otherwise hydrogen-covered silicon (111) surface, reaction SiH4(g) → SiH3* + H* (dissociative adsorption) at two neighbouring top atoms (bare Si and bare Si), 1.15 nm² slab cell / rev-vdW-DF2//r2SCAN+rVV10 (remark: r2SCAN+rVV10 missed its lab check on barriers) / activation barrier relative to the adsorbed state -0.03 eV / apparent barrier referenced to separated reactants -0.27 eV / activation energy of the reverse reaction 2.24 eV / overall activation energy, largest rise from any state to a later one 0.00 eV
(101)-oriented SiO<sub>2</sub> in the alpha-cristobalite phase with 4.9 surface Cl atoms per nm², etch step (*O)3SiCl + HF(g) + HF(g) → (*O)3SiF + HCl(g) + HF(g) (HF replacing Cl, with a second HF as the proton's relay), periodic slab with a lateral area of 1.63 nm² / HSE06-D3(BJ)//r2SCAN+rVV10 (remark: r2SCAN+rVV10 missed its lab check on barriers) / activation barrier relative to the adsorbed reactants 1.20 eV / ΔE‡ measured from the separated reactants 0.70 eV / reverse activation energy relative to the adsorbed products 1.59 eV